DFT results

Crystal  Symmetry  Functional  Electronic DOS in a window of about ±0.2 eV centered on the Fermi energy [states/eV per atom]
Ti3Mo4  I4/mmm, #139  r2SCAN  0.995